Calculated properties

MoF6 on the Si-terminated tetragonal MoSi2(112) surface at an initial F coverage of 14.5 atoms/nm², 1.24 nm² surface supercell / optB88-vdW//rev-vdW-DF2 (remark: the same calculation in rev-vdW-DF2 missed its lab check on clean surfaces; the surface itself rearranges; the layer rearranges into a lower form than its reference; it may split as it lands; the layer has a lower arrangement that the search missed; may include a further rebuilding of the surface) / surface binding energy of the adsorbate, Eb (negative if bound) -0.80 eV
SiHMe3 adsorbed on bare Cu2O(111), non-dissociative adsorption, θ = 0.81 nm⁻² / HSE06-D3//r2SCAN+rVV10 (remark: not checked against measurements; at best metastable, as a reacted form is lower in r2SCAN+rVV10) / adsorption energy, negative when adsorption is favourable -1.35 eV